First-principles data

* baddeleyite-type hafnium oxide, C_O–Sn_Hf complex, on the O site with 3 Hf neighbours at a mean 2.08 Å, net spin 1 μB at charge +3 and 0 μB at charge +2: DFT-HSE06 (remark: it has rearranged away from the named sites; one charge is never the lowest (negative U); such energies were too low in their lab check) classical (Franck-Condon) emission energy for radiative electron capture at charge +3 2.17 eV, vertical photoionisation energy for electron release from charge state +2 4.77 eV